amorphous Na2Si2O5 network, reaction Na-O + H2 → Na-H + H-O of one molecule with one Na-O bond, at one 2.34 Å bond picked for a low transition state and for a low product, with the attacked Na bonded to 4 O, and the leaving O to 1 Si and 3 Na at angles of 101°, 104° and 135° to the bond, before the molecule comes | r2SCAN+rVV10 (remark: a learned potential made the glass) | atoms-in-molecules (AIM) charge on the Na undergoing attack: 0.89 e | Bader charge of the leaving oxygen: -1.63 e